DFT results

A substitutional Fe impurity at the Zr site in baddeleyite (zirconium oxide) (net charge: -1, number of unpaired electrons: 5) was studied in PBEsol, where its on-site IFC of Fe (softest axis) equals 8.6 eV/Å², its intermediate principal value of the onsite force-constant tensor Φ_ii of the iron atom equals 11.1 eV/Å² and its largest eigenvalue of the on-site force-constant matrix of Fe equals 11.4 eV/Å².